First-principles data

## tetragonal Cd4BeSe5 (space group I-4, no. 82)
DFT-r2SCAN results
harmonic mean of the directional hole effective masses: 0.291 m0
Hill-averaged shear modulus GH: 20.10 GPa
VRH Young's modulus: 53.92 GPa
elastic stiffness coefficient c11: 77.92 GPa
elastic stiffness coefficient c12: 42.29 GPa
elastic stiffness coefficient c13: 48.65 GPa

## triclinic MoW2TaS8 (space group P1, no. 1), neutral S antisite on the W site (S_W) (site 1 of 2), simulation box of 24 atoms
optPBE-vdW results
DOS within ~0.4 eV of EF: 0.180 states/eV per atom

## rhombohedral InAg2NaCl6 (space group R3, no. 146), Cd dopant on an In site (Cd_In), dopant: Cd, 25%
DFT-r2SCAN results
a: 6.760 Å
cell parameter along the c axis: 18.38 Å
doped-site bond distance d_avg, averaged over the 6 nearest neighbours: 2.648 Å
volume change per atom: -0.180 %

## trigonal CoCl3 (space group P-31m, no. 162), ultrathin sheet, thickness of 4 layers
DFT-HSE06 results
VBM depth below vacuum: 8.3 eV